Simulation summary

Ga3Sn, (010) film, about 8 Å thick, orientation given in the ordered crystal's axes, with lead in place of the outermost tin
functional: DFT (PBE)
nearest-neighbor distance averaged over all atoms: 2.611 Å
thickness t measured between outermost atomic centres: 5.485 Å
dNN between a substituted site and the rest of the film: 2.760 Å

Rb3Ag2AuC6N6 (P-1)
functional: revPBE
atomic volume: 29.4 Å^3/atom

GaAl3As4 (11-20) surface (P-3m1), 3.7-Å-thick slab
functional: DFT (PBEsol)
density of states N(E) averaged over approximately EF ± 0.2 eV: 0.316 states/eV per atom

SnSi3 (11-20) surface (P3m1), 8.1 Å layer with hydrogen surface passivation
functional: DFT-LDA
calculated Eg^dir: 1.869 eV

Fe3Ni2 (Immm)
functional: DFT (PBEsol)
formation enthalpy: 0.02 eV/atom

Cd2Sn3O8 (C2/m)
functional: DFT (PBE)
remark: doubtful
static dielectric constant κ: 11.1

BeZnO2 (I-42d), silver-on-zinc substitution, 1 out of 10
functional: DFT (PBEsol)
remark: doubtful: it includes the strain energy of another functional's geometry
ΔE_sub: 4.03 eV

In6TeSSe4 (Cm)
functional: PET-OMat-S+D3(BJ) (machine-learned potential)
atomic volume: 26.3 Å^3/atom

demicheleite-(I) (BiSI) (Pnma), phosphorus-on-sulfur substitution, 1 out of 8
functional: PBE+D3
remark: doubtful: it includes the strain energy of another functional's geometry
ΔE_sub: 2.08 eV

ferroelectric LiNbO3 (11-20) surface (R3c), 5.1-Å-thick slab
functional: r2SCAN meta-GGA
nearest-neighbor distance averaged over all atoms: 1.853 Å
film thickness t from the outermost nuclear positions: 4.790 Å
shortest interatomic distance d_min: 1.783 Å

Ag4GeCS6 (Cm), (010) surface, 17.7 Å film
functional: DFT (PBE)
surface energy per unit area: 0.06 J m-2

Hg2SSe (P3m1), (11-20) surface, 6.4 Å film
functional: PBE+D3(BJ)
ionisation energy: 5.61 eV

TiVO4 (Cmmm), (010) surface, 9.9 Å film
functional: DFT (PBE)
work function: 5.38 eV

SnGe7 (Amm2), neutral vacancy on the tin sublattice, tin-rich, 32 atoms/cell
functional: r2SCAN meta-GGA
energy of formation: 2.37 eV

In2Al3As5 (Cm), neutral vacancy on the aluminum sublattice (site 1 of 3), 30-atom host supercell, chemical potentials taken from the elemental phases
functional: PET-OMat-S+D3(BJ) (machine-learned potential)
energy of formation: 2.61 eV

Lu4S5O (100) surface (C2), 19.6-Å-thick slab
functional: HSE06+D3(BJ)
calculated energy gap: 3.55 eV

Mg5ZnO6 (P-6m2), neutral vacancy on the oxygen sublattice (site 4 of 4), 36-atom host supercell, chemical potentials taken from the elemental phases
functional: r2SCAN meta-GGA
energy of formation: 5.08 eV

MnP-type RhGe
functional: DFT (PBE)
density of states N(E) averaged over approximately EF ± 0.2 eV: 0.491 states/eV per atom

ZnP2O6 (001) surface (C2/c), 9.5-Å-thick slab
functional: PBE0@PBE
conduction band minimum below the vacuum level: 3.87 eV

FeRh, (110) film, approximately 10 Å thick, with Al on the outermost Fe sites
functional: DFT (PBE)
density of states N(E) averaged over approximately EF ± 0.2 eV: 0.755 states/eV per atom
spin polarization near the Fermi level: -48.50 %
highest spin magnetic moment among all atomic sites: 3.186 μB

Zr2HfTiO8 (P1)
functional: CHGNet 0.3.0 (machine-learned potential)
atomic volume: 11.7 Å^3/atom

HgMg3S3Se (P3m1)
functional: DFT (PBE)
cell length a: 4.138 Å
unit cell dimension c: 13.46 Å
mass density: 3.732 g/cc
nearest-neighbor distance averaged over all atoms: 2.501 Å
shortest interatomic distance d_min: 2.470 Å

MgCd2ZnS2O2 (Amm2), (110) surface, 5.2 Å film
functional: DFT (PBE)
surface energy per unit area: 0.66 J m-2

Li2S (Immm), neutral lithium antisite on the sulfur site, biaxially strained by +3.6% in the (110) plane, supercell of 24 atoms, lithium-rich
functional: DFT (PBE)
energy of formation: 2.31 eV

Sn2ZrPtS4Se4, sheet
functional: r2SCAN meta-GGA
conduction band minimum below the vacuum level: 5.38 eV

CdSnSbBi (11-20) surface (R3m), 9.4-Å-thick slab
functional: DFT (PBEsol)
nearest-neighbor distance averaged over all atoms: 2.802 Å
film thickness t from the outermost nuclear positions: 8.007 Å
shortest interatomic distance d_min: 2.738 Å

ZrTiN2 (100) surface (Pmmn), 6.2-Å-thick slab
functional: revPBE
remark: doubtful: it includes the strain energy of another functional's geometry
surface energy per unit area: 2.34 J m-2

InSe (Cm)
functional: PBE+D3(BJ)
cell length a: 6.995 Å
b: 4.041 Å
unit cell dimension c: 8.619 Å
mass density: 5.487 g/cc
nearest-neighbor distance averaged over all atoms: 2.662 Å
mean nearest-neighbour (NN) distance of indium for a coordination number of 4: 2.695 Å
observed: InSe (phase not stated): density 5560 kg/m³

Pb2HfTiO6 (I4mm), neutral hydrogen interstitial defect, 30-atom host supercell, chemical potentials taken from the elemental phases
functional: r2SCAN meta-GGA
remark: doubtful: it includes the strain energy of another functional's geometry
energy of formation: 1.34 eV

In6AlP2As5 (P1), neutral vacancy on the arsenic sublattice (site 4 of 5), cell size N_atoms = 28
functional: DFT (PBEsol)
average outward displacement of the defect's nearest neighbors: -0.311 Å
displacement d_max of the most displaced host atom: 0.730 Å

FeNiP4 (P2/m)
functional: DFT (PBEsol)
magnetic moment per atom: 0.09 μB/atom

HfZrS4 (P-3m1), antimony-on-zirconium substitution, 1 out of 4
functional: PBE+D3(BJ)
remark: doubtful: the moment doesn't fit the electron count, so bands are partly filled on this k-mesh
calculated widest DOS gap near the Fermi level EF: 0.422 eV
calculated energy of the lowest unoccupied state relative to the highest occupied state: 0.000 eV